Calculated properties

Within r²SCAN+U, RuMnOCl4 in #12 is found to have a formation energy from the elements of -1.15 eV per atom.

brownmillerite-type GaCoSr2O5 was studied in DFT (r2SCAN), where its formation energy from the elements equals -2.34 eV per atom.